Simulation summary

rock-salt LuS in Fm-3m, Cl substituting for S, 25% Cl
functional: optB88-vdW
density of states within about 0.4 eV of the Fermi level: 0.477 states/eV per atom

(001)-oriented rutile-type palladium(II) fluoride surface, 8.7 Å thick film
functional: SevenNet-l3i5 (machine-learned potential)
surface energy: 0.49 J/m²